| Formula | Symmetry | System | Method | Remark | Result |
|---|---|---|---|---|---|
| β-Ga2O3 | C2/m | Mo on Ga's site, charge +1, spin 1, on the Ga site with 6 O at a mean 2.00 Å, about C1 symmetry, nucleus: Ga with 4 O at 1.82 to 1.87 Å, 3.4 Å from the atom with the most spin | DD-PBE0 on HSE06 geometries | the sign means little, as η is near 1 | ⁶⁹Ga quadrupolar coupling constant CQ -22.8 MHz |
| hexagonal GaN | - | defect pair of calcium incorporated on the gallium sublattice and a vacant nitrogen site, charge +1, spin 1/2, about Cs symmetry, nucleus: Ga with 3 N at 1.88 to 1.90 Å, with the most spin, mean of 2 alike | r2SCAN on HSE06 geometries | - | ⁶⁹Ga quadrupolar coupling constant CQ 74.2 MHz; ∫(ρ↑ − ρ↓) dV over the atom's Voronoi cell 0.179 electrons |